| compound | symmetry | case | functional | remark | result |
|---|---|---|---|---|---|
| Cu7PtAu intermetallic | Imm2, no. 44 | - | EAM (force field) | - | Hill shear modulus 31.53 GPa; Hill-averaged Young's modulus 85.65 GPa; highest Γ-point phonon frequency of the simulation cell 233.1 1/cm; formation energy referenced to the Immm phases of Pt8Au and Cu8Au -45.97 meV/atom; Hill-averaged Poisson ratio 0.358; isotropic aggregate V_P 3.397 km/s |
| Pd2Al intermetallic | Pnma, no. 62 | (100) surface plane, d_slab = 5.4 Å | HISS+SOC | - | theoretical band-gap energy 0.00 eV |
| ilmenite-type ZnSiO3 | R-3, no. 148 | Ge(Si), 12.5% Ge substitution | DFT-LDA | - | theoretical maximum gap around the Fermi energy 3.633 eV; theoretical energy gap between occupied and unoccupied states 3.633 eV |
| V10Co intermetallic | C2/m, no. 12 | - | GGA-PBEsol | - | V/N 12.6 Å3/atom |
| IrRhAl4 intermetallic | C2/m, no. 12 | (010) surface plane, d_slab = 3.6 Å | MACE-MPA-0 (machine-learned potential) | - | surface energy γ 1.63 J m⁻² |
| PbSiC2 | Amm2 | - | r2SCAN meta-GGA | - | theoretical band-gap energy 0.00 eV |
| Pd2Ni intermetallic | Immm, no. 71 | - | MEAM (force field) | - | Hill shear modulus 56.09 GPa; Hill-averaged Young's modulus 153.2 GPa; Hill-averaged Poisson ratio 0.365; isotropic aggregate V_P 4.911 km/s; polycrystalline transverse sound velocity 2.261 km/s; Debye temperature from elastic constants 317.0 K |
| La2IrAu3Ga4 | P-4m2 | - | r2SCAN+rVV10 | - | electronic density of states near the Fermi level (within about 0.4 eV) 0.504 states/eV per atom |
| ZrPtIn intermetallic | F-43m, no. 216 | (110) surface plane, d_slab = 6.7 Å | GGA-PBEsol | - | E_vac − E_F 4.00 eV |
| copper cadmium aluminum sulfide CuCdAlS3 | Cm, no. 8 | - | HSE06 hybrid DFT | - | shortest interatomic distance 2.217 Å |
| Hf3In4 intermetallic | P4/mbm, no. 127 | (100) surface plane, d_slab = 15.2 Å | r2SCAN meta-GGA | - | mean NN distance 3.016 Å; vertical distance between the film's topmost and bottommost nuclei 14.25 Å; shortest interatomic distance 2.905 Å |
| barium zinc aluminum germanide BaZn2AlGe | I4mm, no. 107 | (100) surface plane, d_slab = 8.9 Å | HSE06 hybrid DFT | doubtful: it includes the strain energy of another functional's geometry | surface energy γ 0.81 J m⁻² |